Calculated properties

We ran rev-vdW-DF2 on the reaction CH3CH2CH3* → CH3CH2CH2* + H* on Rh(211) (remark: this method missed its lab check) and found that its forward barrier E_a,fwd, referenced to the adsorbed reactant is 0.46 eV and its energy of the activated complex relative to the reactant in the gas phase is -0.06 eV.
When the gas-phase dissociation Mo(NtBu)2F2 → Mo(NtBu)2F + F is calculated with r2SCAN-D4//ωB97X-D3(BJ) (remark: not checked against measurements), the bond dissociation energy (BDE) at 0 K is 5.60 eV.